{"compound": "Ge₂CO₆", "space_group": "C222", "method": "DFT-PBE", "remark": "doubtful: it includes the strain energy of another functional's geometry", "formation energy [eV/atom]": -1.2}
{"compound": "titanium gallium tin germanide Ti₂Ga₂SnGe", "space_group": "P4mm", "system": "(001) biaxial strain, ε = -3.6%", "method": "DFT-PBEsol", "density of states within about 0.2 eV of the Fermi level [states/eV per atom]": 0.519, "energy relative to the unstrained cell [meV/atom]": 30.33, "mean in-plane stress, positive in tension [GPa]": -8.377}